Calculated properties

Calculations on Ir2CoPdSi2 [P3m1] (-3% biaxial strain in the (0001) plane) with GGA-PBEsol yield a net spin moment of 0.1 μB per atom.
Calculations on Pb6SiSe8 [F-43m, No. 216] with SG4 (remark: doubtful) yield a harmonic average of the effective mass of holes over crystal directions of 0.849 mₑ.
Calculations on V5MnSi2 [P-4m2, No. 115] (+1.5% uniaxial strain along [001], other dimensions held) with mBEEF yield a density of electronic states g(E) within roughly 0.2 eV on either side of the Fermi level of 0.637 states/eV per atom.
Calculations on theta-Al2O3 (+3.38% shear strain between [100] and [010]) with r²SCAN yield a harmonic average of the effective mass of holes over crystal directions of 4.111 mₑ, an E(ε) − E(0) of 4.482 meV/atom and a shear stress of 4.524 GPa.
With PBEsol+D3(BJ), we obtain for InB7P6As2 [P3m1] (-0.8% biaxial strain in the (0001) plane) a density of electronic states g(E) within roughly 0.4 eV on either side of the Fermi level of 0.109 states/eV per atom.
With HSE06+D3, we obtain for C6H4BClF3PO2 [C2/c] a volume per atom of 14 A^3/atom.
With GGA-PBEsol, we obtain for Pb6STe5 [C2/m, No. 12] (+1% biaxial strain in the (010) plane) (remark: doubtful) a harmonic average of the effective mass of holes over crystal directions of 0.145 mₑ.
Calculations on Pt2ZnSi2 [C2/m, No. 12] with vdW-DF2 yield a density of electronic states g(E) within roughly 0.2 eV on either side of the Fermi level of 0.350 states/eV per atom, a G_VRH of 39.86 GPa, a polycrystalline Young's modulus (Hill) of 105.6 GPa, a Poisson's ratio (Hill) of 0.324, a polycrystalline longitudinal sound velocity of 4.030 km s⁻¹ and an aggregate shear-wave velocity VS of 2.055 km s⁻¹.